o-Hf₀.₅Zr₀.₅O₂(100) on a-SiO₂, Zr atom (bonded to 2 H at 1.89 to 1.91 Å and 6 O at 2.06 to 2.42 Å; bonded to the added H; 1.5 Å into the orthorhombic Hf0.5Zr0.5O2 from the interface) at an O vacancy with added 2 H (charge 0; 0.9 Å into the orthorhombic Hf0.5Zr0.5O2 from the interface) in a stack by HSE06 ΔSCF (remark: atoms' shifts narrowly missed their lab check; one small model of the interface; the alloy is an ordered stand-in) → XPS binding-energy shift of Zr 3d from the same atom's defect-free value -0.20 eV